{"formula": "wurtzite Zn₀.₆₇Mg₀.₃₃O(0001) sandwiched between short-circuited Zr(0001) electrodes", "case": "monodomain ordered-alloy slab of 8 cation planes, minority cations forming zigzag chains, hcp Zr strained to be commensurate with the slab", "xc": "RPBE on r2SCAN+rVV10 geometries", "remark": "the same calculation in r2SCAN+rVV10 missed its lab check; an interface reacted; carriers spilled into the film in r2SCAN+rVV10, so barriers and fields reflect a pinned band edge, not the interface; includes any change in the interface's bonding", "ΔφBn on switching P from pointing toward the electrode to pointing away from it [eV]": -0.83}
{"formula": "amorphous ternary oxide containing indium and gallium in a mole ratio of 3 to 1", "case": "O atom (bonded to 2 In and 1 Ga; 2.92 Å from the defect) at an O vacancy (charge 0; the missing O was bonded to 4 In; nearest metals In at 1.8 Å, In at 2.0 Å, In at 2.4 Å, In at 2.6 Å and In at 3.3 Å)", "xc": "r2SCAN", "remark": "not checked against measurements; a learned potential made the glass; it may ionize in a larger cell; with the core hole its sign may differ", "O 1s binding energy shift without final-state effects, relative to the O average in the defect-free film [eV]": 0.22, "O 1s binding energy shift in the initial-state approximation, relative to the same atom without the defect [eV]": 0.20}
{"formula": "pristine TiN(100)", "case": "N atom (bonded to 2 H and C, and to Ti of the surface) of intact adsorbed MeNH2, surface concentration Γ = 0.86 nm⁻²", "xc": "r2SCAN on r2SCAN+rVV10 geometries", "Q_Bader of N (ground state) [e]": -1.24, "N Bader charge (core-hole state, incl. hole charge) [e]": -1.39, "number of electrons gained by the adsorbate on core-hole formation from Bader analysis, which overestimates the charge transfer": 0.73}
{"formula": "α-cristobalite SiO₂(101) slab with single (Q3) silanols at a coverage of 4.9 nm⁻²", "case": "C atom (in C5HCuF6O2; bonded to O and 2 C; one of 2 alike) of the adsorbed product of the step O-H* + Cu(hfac)2 → O-Cu(hfac)* + Hhfac, surface concentration Γ = 0.61 nm⁻²", "xc": "r2SCAN ΔSCF on r2SCAN+rVV10 geometries", "remark": "its lab check passed, but had no case like this; the product may have lower forms; less sure, as electrons probably drifted into a level that the hole pulls down", "binding energy Eb of the carbon 1s level with respect to the vacuum level of the surface without adsorbates (calibrated to one measured line) [eV]": 293.75}
{"formula": "Sc-terminated ScSi(010) slab with one Ag atom substituted for Sc in its uppermost atomic plane", "case": "axis convention c < a < b", "xc": "rev-vdW-DF2", "Ag z-coordinate relative to the top atoms of the clean slab (positive towards vacuum) [Å]": -0.14, "off-center displacement of Ag [Å]": 0.14, "shortest d(Ag–Si) [Å]": 2.73, "shortest d(Ag–Sc) [Å]": 3.09, "q_Bader(Ag) [e]": -0.19, "max. host atom displacement [Å]": 0.04}
{"formula": "the reactant complex of the gas-phase ligand exchange Pt(acac)2 + AlI3 → Pt(acac)I + Al(acac)I2", "case": "singlet; acac: acetylacetonate", "xc": "ωB97X-D3(BJ)", "Pt-O internuclear distance for the bond broken in going from reactants to products [Å]": 2.02, "Mayer bond index of the Pt-O bond that the reaction cleaves": 0.92, "Al-I internuclear distance for the bond broken in going from reactants to products [Å]": 2.48, "Mayer bond index of the Al-I bond that the reaction cleaves": 1.10, "platinum–iodine distance for the bond that the reaction forms [Å]": 3.48, "Pt-I Mayer bond order (bond formed by the reaction)": 0.08}
{"formula": "adsorbed Nb monomer at a type-B step (triangular microfacet) on Pd(111)", "xc": "RPBE", "remark": "the adatom is metastable, as it's lower once it enters or rearranges the surface; the slab's magnetism may be an artefact", "energy change on moving from the terrace to the foot of the step [eV]": -1.341}
{"formula": "zinc-blende gallium(III) arsenide", "case": "migration of the Zn_Ga–V_Ga pair, path: the lowest for long-range travel, charge -4", "xc": "HSE06", "remark": "the pair may not be bound", "diffusion energy barrier [eV]": 2.04}
{"formula": "clean Nb(110)", "case": "ordered monolayer of the phosphonic acid C18H39O3P (R-PO(OH)2 → RPO3H* + ½ H2, R = octadecyl), areal density 3.72 nm⁻², 2-molecule supercell", "xc": "r2SCAN+rVV10 on rev-vdW-DF2 geometries", "remark": "not checked against measurements", "monolayer formation energy per molecule from the uncoated substrate and the vapor (negative values favorable) [eV]": -4.84, "φ (uncoated substrate) [eV]": 4.68}
{"formula": "cubic aluminium (Al)", "sg": "#225", "case": "Mg_Al + O_i defect complex, supercell of 108 sites, pair distance 3.34 Å, 2 shared host neighbours, O with 4 neighbouring Al", "xc": "PBEsol on rescaled r2SCAN geometries", "remark": "not checked against measurements; may not be converged with the k-mesh", "binding energy of the complex (positive if association is favoured) [eV]": -0.016}
{"formula": "amorphous oxide with a metal composition of In:Ga:Zn = 2:1:2", "case": "O atom (bonded to 1 In, 1 Ga and 2 Zn; 2.72 Å from the defect) at an O vacancy holding one H (charge -1; as H on metal; the missing O was bonded to 2 In and 1 Ga; nearest metals Ga at 1.6 Å, In at 1.6 Å, In at 2.8 Å, Ga at 3.2 Å and Zn at 3.5 Å)", "xc": "LAK on r2SCAN geometries", "remark": "such values missed their lab check; a learned potential made the glass; it may ionize in a larger cell; metals trap two of the electrons, and in HSE06 such forms are almost never as stable as charge +1", "¹⁷O quadrupolar coupling constant C_Q [MHz]": -1.72}
{"formula": "an intermediate of the gas-phase ligand exchange Cu(P(CH3)3)Cp + Al(CH3)3 → Cu(P(CH3)3)(CH3) + Al(CH3)2Cp", "case": "singlet, with both the old and the new bonds", "xc": "ωB97X-D3(BJ)", "entropy difference ΔS vs. free reactants (298 K, 1 bar) [J/(mol K)]": -192.3, "total Hirshfeld charge of the reactant 1 fragment [e]": 0.31}
{"formula": "gaseous AuCl(PF3)", "case": "name: chloro(trifluorophosphine)gold", "xc": "G0W0@ωB97X-D3(BJ)//ωB97X-D3(BJ)", "remark": "not checked against measurements", "binding energy of the occupied level numbered 7 from the HOMO, degenerate sets counted once [eV]": 17.2, "binding energy of the occupied level numbered 8 from the HOMO, degenerate sets counted once [eV]": 17.7, "binding energy of the occupied level numbered 9 from the HOMO, degenerate sets counted once [eV]": 18.8, "binding energy of the occupied level numbered 10 from the HOMO, degenerate sets counted once [eV]": 20.2, "binding energy of the occupied level numbered 11 from the HOMO, degenerate sets counted once [eV]": 20.9, "binding energy of the occupied level numbered 12 from the HOMO, degenerate sets counted once [eV]": 24.0}
{"formula": "rutile stannic oxide", "sg": "#136", "case": "S dopant on an O site (S_O), overall spin moment 1 μB when the defect charge is +5, 0 μB when it is +4", "xc": "HSE06", "remark": "one charge is never the lowest (negative U); the same atoms are lower as another defect; it has rearranged away from the named sites; an unsure charge correction; such energies were too low in their lab check", "vertical transition energy for radiative electron capture, initial charge state +5 [eV]": 0.59, "vertical valence-band-to-defect transition energy, initial charge +5 [eV]": 2.27}
{"formula": "gaseous Fe(CO)3(py)⁺", "case": "quartet, cation of: tricarbonyl(pyridine)iron", "xc": "B2GP-PLYP-D3(BJ)//ωB97X-D3(BJ)", "remark": "a ground state's spin is unsure", "doublet–quartet electronic energy gap (ED − EQ) [eV]": -0.19}
{"formula": "zinc-blende ZnS", "sg": "F-43m", "case": "vacancy of Zn next to interstitial H, charge -1, C3v symmetry, local vibrational mode: the highest of 3, mainly a stretch of S-H", "xc": "r2SCAN", "fractional contribution of the defect's hydrogen atom to the kinetic energy of the mode": 0.97, "modal KE fraction (S neighbour, 1.36 Å from defect H)": 0.03, "angular deviation from ⟨111⟩ of the motion of the hydrogen atom in the defect [deg]": 0}
{"formula": "near-interface Ge vacancy in GeO₂/Ge(001)", "case": "mixed Ge/O coordination (1 Ge, 3 O), 0.1 Å inside a-GeO₂ from interface 2", "xc": "HISS", "remark": "one site in one model; the defect moves or rebonds away from this site; includes a wider rearrangement of the stack; the same calculation in HSE06 missed its lab check", "effective correlation energy U for defect charge q = -1 [eV]": -1.69}
{"formula": "surface step Co(CO)₃(NO)(ads) → Co(CO)₂(NO)(ads) + CO(ads) on Co/Si-terminated CoSi(100) with a preadsorbed CH₃ coverage of 5.1 nm⁻²", "case": "supercell area of 1.17 nm²", "xc": "RPBE//rev-vdW-DF2", "remark": "the surface itself rearranges; the layer rearranges into a higher form than its reference, and a lower one may exist; an adsorbed state may be short-lived; the barrier may be too high, as the path starts above the reactants' lowest state; the reactant is unbound in this method, so this means little", "Ea from the adsorbed reactant [eV]": 0.78}
{"formula": "CHOH adsorbed on Ru(101̄5) precovered with 2,4-dimethylpentadienyl at 1.2 per nm²", "case": "1.69 nm² cell, dmpd: 2,4-dimethylpentadienyl", "xc": "rev-vdW-DF2", "remark": "this method missed its lab check on clean surfaces", "energy of formation from CH₄(g), H₂O(g) and H₂(g) [eV]": 0.79}
{"formula": "bixbyite indium sesquioxide", "case": "vacancy on the In sublattice neighboring a Mg dopant on an In site (V_In–Mg_In), 6-fold O-coordinated In site (mean distance 2.18 Å) and 6-fold O-coordinated In site (mean distance 2.19 Å), total magnetic moment 2 μB for q = 0 and 1 μB for q = -1", "xc": "HISS", "remark": "such values missed their lab check", "E_abs for electron photoemission to the conduction band from q = -1 (vertical) [eV]": 3.11}
{"formula": "(1̄11)-oriented monoclinic HfO₂ after surface hydroxylation (2.3 × 10¹⁴ terminal and 2.3 × 10¹⁴ bridging OH groups/cm²)", "case": "C atom (bonded to 2 H, N and C) of intact adsorbed HNEtMe, surface concentration Γ = 0.76 nm⁻²", "xc": "PBEsol ΔSCF on r2SCAN+rVV10 geometries", "remark": "not checked against measurements", "core-level C 1s binding-energy shift (relative to C bonded to 2 H, N and C in gaseous HNEtMe) [eV]": -0.52}
{"formula": "third transition structure of water cleaving the Si-O bond of SiF₃-OSi(OH)₃ (SiO₂ cluster model) in aqueous solution", "case": "no further explicit waters, etchant at 1 mol/L, associative path; at this point: Si-O breaks", "xc": "ωB97M-V/SMD//B3LYP-D4", "Wiberg bond index (WBI) for the Si-O bond to the departing group": 0.22, "IAO charge on the central Si atom [e]": 2.08, "net atomic charge of the leaving O from IAO population analysis [e]": -0.85}
{"formula": "CH₃CH(CH₃)OH* → CH₃CH(CH₃)O* + H* step on an Rh(111) slab with 2.5 Me-amd per nm² already adsorbed", "case": "1.57 nm² cell, Me-amd: N,N'-dimethylacetamidinate", "xc": "harmonic transition-state theory on RPBE//rev-vdW-DF2", "remark": "any barrier to entering the layer is left out; may be too fast, as any rise to the separated fragments isn't counted", "common logarithm of the reaction probability per surface collision from the gas phase at 300 °C, layer blocking not included": -17.7}
{"formula": "B- and P-doped silica glass with B:P:Si = 3:2:14 (simulated as Si₂₈B₆P₄O₇₅)", "case": "reaction Si-O + HCl → Si-Cl + H-O of one molecule with one Si-O bond, product of attack on a representative 1.61 Å Si–O bond, attacked Si initially coordinated by 4 O, leaving O by 2 Si at 150° to that bond", "xc": "r2SCAN+rVV10", "remark": "the glass is a bond-switching model", "Bader charge on the attacked Si atom [e]": 3.21, "Bader charge q(O) of the leaving atom [e]": -1.45, "q_Bader(Cl of the molecule) [e]": -0.75, "net Bader charge on the transferring H [e]": 0.65}